With PBEsol on rescaled r²SCAN geometries, we obtain for a freestanding [111]-oriented nanowire, 1.55 nm in diameter, of RhAl (rhodium aluminide) in Pm-3m (74 atoms/cell, cell formula Al37Rh37, 300 K, I ∥ wire axis) (remark: not checked against measurements; a slightly lower magnetic state may exist; the k-mesh may miscount a channel) a ballistic conductance G_b of 8.87 G₀, a ballistic Landauer conductance per cross-sectional area G/A of 0.364 ×10¹⁵ S/m², a ballistic conductance per area normalized to the bulk value of 0.847 and a conductivity relative to bulk at the same constant relaxation time of 0.255.
Calculations on an isolated pair of neutral Hg and Pb atoms (lowest electronic state found, spin-unrestricted) with scalar-relativistic ωB97M-V (remark: unlike r2SCAN's) yield a net number of unpaired spins at a separation of 0.6 Å of 4.
With r²SCAN-D4//ωB97X-D3(BJ), we obtain for the gas-phase dissociative ionization e⁻ + SiPhCl3 → SiCl3⁺ + Ph + 2 e⁻ (remark: not checked against measurements) a reaction threshold energy from thermochemistry at 0 K of 11.99 eV.
Calculations on a free-standing (001) film of 5 cation layers cut from α-PbO2-type (Pbcn) SnO2 (indexed on a 4.7 × 5.7 × 5.2 Å cell, bare) with r²SCAN+rVV10 (remark: the same calculation in HSE06 missed its lab check; the k-mesh can miss a band edge) yield an ionization energy from the bulk VBM averaged over both surfaces of 8.24 eV.